DFT results

r2SCAN predicts that LiCuGa2S4 (space group I-4) has a formation energy of -0.95 eV/atom. r2SCAN predicts that Au2In (space group I4/mmm) has a formation energy of -0.18 eV/atom. r2SCAN+rVV10 gives the sodium lanthanum uranium telluride Na3LaU2Te6 (space group C2/m) a formation energy of -1.32 eV/atom. r2SCAN gives SrAg10In2 intermetallic (space group Fmmm) a formation energy of -0.08 eV/atom.